First-principles data

bare W(110) versus amorphous SiO2 with 4.1 OH per nm², initial uptake of WF6 with no inhibitor, precursor at 10 Pa by transition-state theory on rev-vdW-DF2//r2SCAN+rVV10 (no better than guessing on published processes) (remark: this method missed its lab check on sticking probabilities; first steps on ideal surfaces, not a film's selectivity; one patch of a glass that a learned potential made; the slab has a lower form; this approach missed its lab check on selectivity) → decadic logarithm of the uptake rate ratio r(W(110))/r(SiO2) at 250 °C 7.2, decadic logarithm of the uptake rate ratio r(W(110))/r(SiO2) at 400 °C 6.7, decadic logarithm of the uptake rate ratio r(W(110))/r(SiO2) at 550 °C 6.3